Compound & Space group & System & Theory & Remark & Result \\
\hline
Pb4SSe2Te & R3m & at 3 GPa & DFT-r2SCAN & without LO-TO splitting & top zone-centre optical mode 211 cm⁻¹ \\
tetragonal Ti$_{4}$ZrC$_{5}$ & I4/m, no. 87 & - & DFT-PBEsol & - & electronic density of states near the Fermi level (within about 0.2 eV) 0.149 states/eV per atom; G$_{VRH}$ 178.2 GPa; modulus of elasticity (Hill average) 434.2 GPa; elastic stiffness constant C$_{11}$ 516.8 GPa; elastic stiffness constant C$_{12}$ 135.6 GPa; elastic stiffness constant C$_{13}$ 120.2 GPa \\
orthorhombic Al$_{2}$In$_{2}$AsSb$_{3}$ & Pmm2, no. 25 & - & vdW-DF2 & - & Debye temperature from elastic constants 225.8 K \\
orthorhombic HgCs$_{2}$ClBr$_{3}$ & Immm, no. 71 & (100) in-plane biaxial strain of -0.5% & DFT-HSE06 & - & calculated electronic band gap 2.17 eV \\